Within LAK on r2SCAN geometries, an O atom (bonded to 1 In, 2 Ga and 1 Zn; 2.79 Å from the defect) at an O vacancy holding one H (charge +1; as H on metal; the missing O was bonded to 1 In, 1 Ga and 2 Zn; nearest metals Ga at 1.9 Å, Zn at 2.1 Å, Zn at 2.5 Å, In at 2.6 Å and Ga at 3.5 Å) in InGaZnO$_4$ quenched into the amorphous state at 3 K ps⁻¹ (remark: such values missed their lab check; a learned potential made the glass) is found to have a ¹⁷O NMR quadrupolar coupling parameter C_Q of -3.49 MHz.